Calculated properties

DFT-HSE06 run on nickel monosilicide (Pmmn) finished: D(E) averaged from about 0.4 eV below to about 0.4 eV above E_F = 0.206 states/eV per atom, modulus of rigidity (Hill average) = 89.15 GPa, aggregate Young's modulus Y (VRH) = 231.2 GPa, ν (Hill average) = 0.297, polycrystalline longitudinal sound velocity = 6.952 km s⁻¹, aggregate shear-wave velocity V_S = 3.737 km s⁻¹; vs observed: NiSi (Pnma): Young's modulus 132 GPa (average in polycrystalline thin film)
DFT-HSE06 run on Ni3Pt4Si8Ti (Pm) finished: D(E) averaged from about 0.4 eV below to about 0.4 eV above E_F = 0.290 states/eV per atom
DFT-PBEsol run on CoFe2Ni4 (I4/mmm), iron-site ruthenium (Ru_Fe), dopant: Ru, 10% finished: D(E) averaged from about 0.4 eV below to about 0.4 eV above E_F = 1.363 states/eV per atom, near-E_F spin polarization = -29.57 %, total spin moment per cell = 39.56 μB, maximum atom-resolved spin moment = 2.412 μB
DFT-r2SCAN run on β-molybdenum diboride finished: D(E) averaged from about 0.4 eV below to about 0.4 eV above E_F = 0.285 states/eV per atom
AM05 run on Ba3In2Pd7 (C2/m), indium-site thallium (Tl_In), 1 out of 6 finished: D(E) averaged from about 0.4 eV below to about 0.4 eV above E_F = 0.425 states/eV per atom
DFT-r2SCAN run on A15 PdV3 (Pm-3n), vanadium-site molybdenum (Mo_V), dopant: Mo, 16.7% finished: D(E) averaged from about 0.4 eV below to about 0.4 eV above E_F = 1.212 states/eV per atom
DFT-r2SCAN run on Au9Ca3Sn2 (C2/m), calcium-site scandium (Sc_Ca) (18-fold site), 1 out of 6 finished: D(E) averaged from about 0.4 eV below to about 0.4 eV above E_F = 0.374 states/eV per atom
DFT-PBEsol run on AuBiInNi3 (P3m1) finished: D(E) averaged from about 0.4 eV below to about 0.4 eV above E_F = 0.568 states/eV per atom
SG4 run on TaRu5Al4 (P4/mmm), neutral Ru-on-Ta antisite, 40-atom cell finished: D(E) averaged from about 0.4 eV below to about 0.4 eV above E_F = 0.682 states/eV per atom
DFT-r2SCAN run on Cu2InO4 (I41/a), neutral vacancy on the copper sublattice (V_Cu), 28 atoms/cell finished: D(E) averaged from about 0.4 eV below to about 0.4 eV above E_F = 0.192 states/eV per atom, near-E_F spin polarization = 29.89 %, total spin moment per cell = 0.959 μB, maximum atom-resolved spin moment = 0.382 μB
rev-vdW-DF2 run on Al3Nb2Ru6Ti (I4/mmm) finished: D(E) averaged from about 0.4 eV below to about 0.4 eV above E_F = 0.490 states/eV per atom
SG4 run on Hf5Mo5Ge6 (P321), Si substituting for Ge (next to 2 Ge, 5 Hf and 4 Mo), 1 in 12 finished: D(E) averaged from about 0.4 eV below to about 0.4 eV above E_F = 0.672 states/eV per atom
DFT-HSE06 run on Hf3N8Sc4Ta (R-3m), nitrogen-site phosphorus (P_N) (next to 3 Hf and 3 Sc), 1 out of 16 finished: D(E) averaged from about 0.4 eV below to about 0.4 eV above E_F = 0.214 states/eV per atom
DFT-HSE06 run on Mg5Zn4 (I4/mmm), zinc-site indium (In_Zn), 1 out of 12 finished: D(E) averaged from about 0.4 eV below to about 0.4 eV above E_F = 0.305 states/eV per atom
DFT-HSE06 run on Ni2Zn3Sn2 (P63/mmc) finished: D(E) averaged from about 0.4 eV below to about 0.4 eV above E_F = 0.203 states/eV per atom
HSEsol run on Ti2Ta2Co (I4/mmm) (remark: doubtful: the average over energy may be far from the value at the Fermi level itself, and can even change the other way) finished: D(E) averaged from about 0.4 eV below to about 0.4 eV above E_F = 0.846 states/eV per atom